Compound  Space group  Method  Result
Cs2NaPuCl6  I4/m  r2SCAN+rVV10  first-neighbor distance r(Pu–Cl) 2.69 Å; first-neighbor distance r(Na–Cl) 2.70 Å; first-neighbor distance r(Cs–Cl) 3.63 Å
K4Ce3AgS8  R-3m  r2SCAN+rVV10  first-neighbor distance r(Ce–S) 2.76 Å; first-neighbor distance r(Ag–S) 2.86 Å; first-neighbor distance r(K–S) 3.13 Å
Au2 Co1 Y8  No. 12  r2SCAN  first-neighbor distance r(Y–Au) 2.85 Å; first-neighbor distance r(Y–Co) 2.90 Å
hcp Cs  -  r2SCAN  Cs–Cs nearest-neighbor distance 5.59 Å
Cr1 Mn3 Ni2 O24 P6  No. 1  r2SCAN+U  first-neighbor distance r(P–O) 1.49 Å; first-neighbor distance r(Mn–O) 1.83 Å; first-neighbor distance r(Cr–O) 1.92 Å; first-neighbor distance r(Ni–O) 2.05 Å
Cu1 La2 Ni4 Si3  No. 115  r2SCAN  first-neighbor distance r(Ni–Si) 2.36 Å; first-neighbor distance r(Ni–Cu) 2.39 Å; first-neighbor distance r(La–Ni) 3.12 Å
Ga1 I6 Na2 Tl3  No. 12  r2SCAN+rVV10  first-neighbor distance r(Na–I) 3.21 Å; first-neighbor distance r(Ga–I) 3.26 Å; first-neighbor distance r(Tl–I) 3.45 Å
Fe4 Hf4 Si7  No. 139  r2SCAN  Si–Si nearest-neighbor distance 2.36 Å; first-neighbor distance r(Fe–Si) 2.37 Å; first-neighbor distance r(Hf–Si) 2.73 Å
Eu2 Ga1 Zn1  No. 225  r2SCAN  first-neighbor distance r(Eu–Ga) 3.23 Å; first-neighbor distance r(Eu–Zn) 3.23 Å
Na5InCl8  Cmmm  r2SCAN+rVV10  first-neighbor distance r(In–Cl) 2.52 Å; first-neighbor distance r(Na–Cl) 2.72 Å
Al1 Pt5 Sc4  No. 123  r2SCAN  first-neighbor distance r(Pt–Al) 2.70 Å; first-neighbor distance r(Sc–Pt) 2.82 Å
Fe1 Mn1 Pd3  No. 12  r2SCAN  Fe–Fe nearest-neighbor distance 2.46 Å; first-neighbor distance r(Mn–Pd) 2.63 Å
Br5 Cs2 In1  No. 107  r2SCAN+rVV10  first-neighbor distance r(In–Br) 2.53 Å; first-neighbor distance r(Cs–Br) 3.76 Å
Y6SbTe3S2  C2/m  r2SCAN+rVV10  first-neighbor distance r(Y–S) 2.77 Å; first-neighbor distance r(Y–Sb) 2.96 Å; first-neighbor distance r(Y–Te) 3.03 Å
Ca2 Pd6 Si1  No. 166  r2SCAN  first-neighbor distance r(Pd–Si) 2.33 Å; first-neighbor distance r(Ca–Pd) 2.95 Å
Fe2 In1 N1 Ni1  No. 123  r2SCAN  first-neighbor distance r(Fe–N) 1.94 Å; first-neighbor distance r(Ni–N) 1.95 Å; first-neighbor distance r(Ni–In) 2.75 Å
Al4 La2 Mg1 Zn3  No. 115  r2SCAN  first-neighbor distance r(Zn–Al) 2.50 Å; first-neighbor distance r(Mg–Al) 2.69 Å; first-neighbor distance r(La–Zn) 3.30 Å
Mg1 Zn3 Zr4  No. 123  r2SCAN  first-neighbor distance r(Zr–Zn) 2.89 Å; first-neighbor distance r(Mg–Zr) 2.94 Å
Mg1 Pd1 Sc4 Zn2  No. 166  r2SCAN  first-neighbor distance r(Sc–Pd) 2.73 Å; first-neighbor distance r(Sc–Zn) 2.82 Å; first-neighbor distance r(Sc–Mg) 3.00 Å
Ca1 Cu3 O4  No. 223  r2SCAN  first-neighbor distance r(Cu–O) 1.96 Å; first-neighbor distance r(Ca–O) 2.40 Å
Al1 Ba2 La1 S5  No. 36  r2SCAN+rVV10  first-neighbor distance r(Al–S) 2.19 Å; first-neighbor distance r(La–S) 2.75 Å; first-neighbor distance r(Ba–S) 3.12 Å
Ni2RhCu5  C2/m  r2SCAN  Cu–Cu nearest-neighbor distance 2.49 Å; first-neighbor distance r(Ni–Cu) 2.49 Å; first-neighbor distance r(Ni–Rh) 2.53 Å
Li1 O6 Sb1 W1  No. 60  r2SCAN  first-neighbor distance r(W–O) 1.74 Å; first-neighbor distance r(Sb–O) 1.98 Å; first-neighbor distance r(Li–O) 2.09 Å
Ga2 Ir3 Sr1  No. 191  r2SCAN  first-neighbor distance r(Ir–Ga) 2.53 Å; first-neighbor distance r(Sr–Ga) 3.25 Å